Calculated properties

At the BEEF-vdW level, CoFeNbSi in #216 shows a Debye temperature ΘD from the average sound velocity of 453.1 K.
According to DFT-r2SCAN, InSb2 in P-3m1 has an ab-plane ρ × λ of 9.274 10⁻¹⁶ Ω m² and an out-of-plane (c-axis) ρλ product of 8.827 10⁻¹⁶ Ω m².